First-principles data

fluorinated β-Ga2O3(010), with 2.9 terminal F and 8.7 bridging F per nm², etch step *GaF3 + *O + HF(g) + H2O(g) → *GaF3-F + *O-H + H2O(g) (HF splitting its H-F bond over GaF3 and O, with H2O as the proton's relay), 1.37 nm² cell | r²SCAN+rVV10 (remark: not checked against measurements; the product is barely a minimum; the surface is metastable, as it has a lower form) | ΔE (separated reactants → adsorbed products): -1.90 eV | E_des of the gaseous product: 0.94 eV
a-SiCN:H (21 at.% H, Si₄₆N₃₂C₂₆H₂₈), reaction Si-H + HCl → Si-Cl + H2 of one molecule with one Si-H bond, at one 1.49 Å bond picked as typical, with the attacked Si bonded to 1 H, 1 N and 2 C, and the leaving H to 1 Si | rev-vdW-DF2 on r²SCAN+rVV10 geometries (remark: the same calculation in r2SCAN+rVV10 missed its lab check on reaction energies; the glass is a bond-switching model; other bonds change too; this glass's gap and easiest reactions may be those of defects) | energy of reaction (referenced to the free gas and pristine glass, with the byproduct desorbed to the gas phase, negative when favorable): -1.05 eV
the reaction SiClF2* → SiClF* + F* on Co/Si-terminated CoSi2(110) | r²SCAN+rVV10//rev-vdW-DF2 (remark: not checked against measurements) | reaction energy for separately adsorbed reactants and products: 0.29 eV
Ge(110):H (1 H per top Ge), etch step (*Ge)(*GeH)GeF2 + HF(g) + H2O(g) → (*GeH)GeF3 + *GeH + H2O(g) (HF breaking the Ge-Ge back bond, with H2O as the proton's relay; once the site has reacted with 1 HF), 1.36 nm² cell | HSE06-D3(BJ)//r²SCAN+rVV10 with a ωB97M-V cluster correction (remark: not checked against measurements; other bonds change too) | reaction energy from separated reactants to separated products: 0.78 eV | ΔE (separated reactants → adsorbed products): 0.44 eV
GaP(110) at zero adsorbate coverage, etch step (*Cl)(*PCl)GaCl2 → the surface without it + GaCl3(g) (GaCl3 leaving; once the site has reacted with 3 Cl2), 1.25 nm² cell | RPBE//r²SCAN+rVV10 (remark: not checked against measurements) | ΔE_rxn (to separated products): -0.10 eV
α-cristobalite SiO2(101) with 4.9 single silanols per nm², reaction In-O-H* + ZnEt2 → In-O-ZnEt* + C2H6 (next cycle's ligand exchange; following O-H* + InMe3 → O-InMe2* + CH4 and then O-InMe2* + H2O → O-InMe(OH)* + CH4 and then O-InMe(OH)* + H2O → O-In(OH)2* + CH4; the grafted In is bonded to one O and one OH of the surface), 1.63 nm² cell | r²SCAN+rVV10 (remark: not checked against measurements; other bonds change too; the starting surface has a lower form) | reaction energy from separated reactants to separated products: -1.50 eV | energy of the adsorbed products relative to the separated reactants, prior to desorption: -1.69 eV | energy required to desorb the gaseous product: 0.20 eV
the reaction Si2H6* → SiH3SiH2* + H* on Si-terminated tetragonal MoSi2(112) precovered with 6.5 Br per nm², 1.24 nm² cell | optB88-vdW//rev-vdW-DF2 (remark: not checked against measurements; the surface itself rearranges; the layer rearranges into a higher form than its reference, and a lower one may exist; the layer has a lower arrangement that the search missed) | reaction energy for separately adsorbed reactants and products: 0.04 eV
reaction CuI* → Cu* + I* on Al-terminated θ-CuAl₂(001) precovered with 15.7 Al per nm², 1.46 nm² cell | r²SCAN+rVV10//rev-vdW-DF2 (remark: this method puts whole depositions too far uphill; the surface itself rearranges; it may split as it lands; an adsorbed state may be short-lived) | reaction energy for separately adsorbed reactants and products: -0.09 eV
Ir(100): cyclo[CCCH₂CH₂CCCH₂CH]* → cyclo[CCCH₂CH₂CCCHCH]* + H* | RPBE//rev-vdW-DF2 (remark: not checked against measurements) | reaction energy for separately adsorbed reactants and products: -0.09 eV
4H-SiC(0001), with one H on each top Si atom, etch step (*C)3Si• + FNO(g) → (*C)3SiF + NO(g) (the dangling bond taking F from FNO), 0.98 nm² cell | r²SCAN+rVV10 (remark: not checked against measurements; on the hexagonally stacked one of this polytype's two terraces) | reaction energy from separated reactants to separated products: -3.71 eV | E_des of the gaseous product: 0.10 eV
reaction of adsorbed Al(CH₃CH(CH₂)CH₃)2 with adsorbed RuCl₂(CO)₃ to give adsorbed Al(CH₃CH(CH₂)CH₃)2Cl and RuCl(CO)₃ on the Al/Ru-terminated (110) surface of RuAl | optB88-vdW//rev-vdW-DF2 (remark: this method puts whole depositions too far uphill) | reaction energy for separately adsorbed reactants and products: -0.89 eV
the reaction CHCHC* → CCHC* + H* on Si-terminated HfSi(210) (axes b < c < a) | r²SCAN+rVV10//rev-vdW-DF2 (remark: not checked against measurements) | reaction energy for separately adsorbed reactants and products: 0.67 eV
the reaction HCHO* → CH2* + O* on Ru(0001) precovered with 9.8 CO per nm², 1.02 nm² cell | optB88-vdW//rev-vdW-DF2 (remark: not checked against measurements) | reaction energy for separately adsorbed reactants and products: -0.64 eV
the reaction Zr(CH3O)(MeCp)2(CH3)* + H* → Zr(MeCp)2(CH3)* + CH3OH* on Si-terminated ZrSi2(021) (axes c < a < b) | optB88-vdW//rev-vdW-DF2 (remark: this method puts whole depositions too far uphill) | reaction energy for separately adsorbed reactants and products: 1.03 eV
reaction Zr(N(CH3)2)* → Zr(CH3NCH2)* + H* on Al-terminated D023-ZrAl3(110) | RPBE//rev-vdW-DF2 (remark: this method puts whole depositions too far uphill) | reaction energy for separately adsorbed reactants and products: 0.63 eV
bond scission of adsorbed AlH₂(CH₃) that gives AlH₂* and CH₃* on the Al-terminated (101̄1) surface of Ni₂Al₃ | optB88-vdW//rev-vdW-DF2 (remark: this method puts whole depositions too far uphill) | reaction energy for separately adsorbed reactants and products: -0.01 eV